Calculated properties

HSE06 on r2SCAN geometries predicts that a Ga atom (bonded to 4 O; 3.51 Å from the defect) at an O vacancy with one H 2.8 Å away (charge -1; as H on metal; the missing O was bonded to 2 Ga and 1 Zn; the metals nearest to the vacant site are Ga at 1.5 Å, Ga at 1.5 Å, Zn at 2.6 Å, Ga at 3.5 Å and Zn at 3.5 Å) in amorphous Ga-Zn oxide (Ga:Zn = 2:1) (remark: such values missed their lab check; a learned potential made the glass; metals trap two of the electrons) has a quadrupole coupling C_Q of ⁷¹Ga of 9.4 MHz.

LAK on r2SCAN geometries predicts that a Ga atom (bonded to 5 O; 3.49 Å from the defect) at an O vacancy holding two H (charge 0; as two H on metals; the missing O was bonded to 3 Ga; nearest metals Ga at 1.7 Å, Ga at 1.9 Å, Ga at 2.3 Å, Ga at 3.3 Å and Ga at 3.4 Å) in a-Ga-Zn-O (cation ratio Ga:Zn = 5:1) (remark: such values missed their lab check; a learned potential made the glass) has a quadrupole coupling C_Q of ⁷¹Ga of 9.9 MHz.

HSE06 on r2SCAN geometries gives a Ga atom (bonded to 5 O at 1.84 to 2.10 Å) in amorphous-phase Ga$_2$O$_3$ (quenched structure 6, no defects) (remark: such values missed their lab check; a learned potential made the glass; the sign means little, as η is near 1) a quadrupole coupling C_Q of ⁷¹Ga of -15.7 MHz.

LAK on r2SCAN geometries gives a Ga atom (bonded to 5 O and 1 H; to 6 O without the defect; 2.13 Å from the defect) at an O vacancy holding one H (charge +1; as H on metal; the missing O was bonded to 3 Ga; nearest metals Ga at 2.0 Å, Ga at 2.1 Å, Ga at 2.2 Å, In at 3.5 Å and In at 3.7 Å) in a-In-Ga-O (cation ratio In:Ga = 1:5) (remark: such values missed their lab check; a learned potential made the glass; the sign means little, as η is near 1) a quadrupole coupling C_Q of ⁷¹Ga of -12.6 MHz.

r2SCAN predicts that a Ga atom (bonded to 5 O; 3.97 Å from the defect) at an O vacancy holding two H (charge +2; as one H on metal and a hydroxyl; the missing O was bonded to 2 Ga and 1 Zn; nearest metals Ga at 1.8 Å, Ga at 1.9 Å, Zn at 2.6 Å, Ga at 2.9 Å and Ga at 3.7 Å) in amorphous indium gallium zinc oxide with an atomic ratio of In:Ga:Zn = 1:4:1 (remark: such values missed their lab check; a learned potential made the glass) has a quadrupole coupling C_Q of ⁷¹Ga of -22.6 MHz and a field-gradient asymmetry η of 0.57.

r2SCAN predicts that a Ga atom (bonded to 4 O at 1.79 to 1.93 Å) in a-In-Ga-O (cation ratio In:Ga = 1:2) (quenched structure 6, no defects) (remark: such values missed their lab check; a learned potential made the glass) has a quadrupole coupling C_Q of ⁷¹Ga of 24.6 MHz and a field-gradient asymmetry η of 0.47.

LAK on r2SCAN geometries gives a Ga atom (bonded to 4 O; 2.50 Å from the defect) at an O vacancy holding two H (charge +2; as one H on metal and a hydroxyl; the missing O was bonded to 1 In and 2 Ga; nearest metals Ga at 1.8 Å, In at 2.2 Å, Ga at 2.5 Å, Ga at 3.4 Å and Ga at 3.8 Å) in amorphous indium gallium zinc oxide with an atomic ratio of In:Ga:Zn = 2:3:1 (remark: such values missed their lab check; a learned potential made the glass) a quadrupole coupling C_Q of ⁷¹Ga of 27.2 MHz.